Calculated properties

compound; system; functional; remark; ¹⁷O NMR quadrupolar coupling parameter C_Q [MHz]
amorphous In-Zn oxide (In:Zn = 1:3); "O atom (bonded to 2 In and 2 Zn; 3.37 Å from the defect) at an O vacancy (charge +2; the missing O was bonded to 1 In and 3 Zn; nearest metals Zn at 2.1 Å, Zn at 2.1 Å, In at 2.5 Å, Zn at 2.8 Å and In at 3.3 Å)"; LAK on r2SCAN geometries; "such values missed their lab check; a learned potential made the glass"; 3.46